Simulation summary

Within PW91, CdTe (under 2 GPa) is found to have an effective mass of electrons of 0.07 m0. Measurements on CdTe (zincblende, F-43m) at ambient pressure find an electron mass of 0.1 m_e (300 K).